DFT results

Compound, Space group, Method, Result
Y2Ni2Ga, Immm, DFT-r2SCAN, Y-4d N(EF) per eV per Y atom 0.51; Ni-3d N(EF) per eV per Ni atom 0.46; Ga-4s N(EF) per eV per Ga atom 0.023; Ga-4p N(EF) per eV per Ga atom 0.65
Y5ScPd6, Immm, DFT-r2SCAN, Y-4d N(EF) per eV per Y atom 0.67; Sc-3d N(EF) per eV per Sc atom 0.71; Pd-4d N(EF) per eV per Pd atom 0.17
Y10RuIn3, P63/mmc, DFT-r2SCAN, Y-4d N(EF) per eV per Y atom 0.80; Ru-4d N(EF) per eV per Ru atom 0.17; In-5s N(EF) per eV per In atom 0.021; In-5p N(EF) per eV per In atom 0.42
La3Pd2Au9, Immm, DFT-r2SCAN, La-5d N(EF) per eV per La atom 0.56; La-4f N(EF) per eV per La atom 0.079; Pd-4d N(EF) per eV per Pd atom 0.17; Au-5d N(EF) per eV per Au atom 0.060
TaP, I41md, DFT-r2SCAN, Ta-5d N(EF) per eV per Ta atom 0.066; P-3p N(EF) per eV per P atom 0.007
YCoC, P4/mmm, DFT-r2SCAN, Y-4d N(EF) per eV per Y atom 0.17; Co-3d N(EF) per eV per Co atom 0.62; C-2p N(EF) per eV per C atom 0.13
Mg2Cu2Zn, C2/c, DFT-r2SCAN, Cu-3d N(EF) per eV per Cu atom 0.054; Zn-3d N(EF) per eV per Zn atom 0.006
Co3ZnAl2, P4/mmm, DFT-r2SCAN, Co-3d N(EF) per eV per Co atom 0.50; Zn-3d N(EF) per eV per Zn atom 0.021; Al-3p N(EF) per eV per Al atom 0.095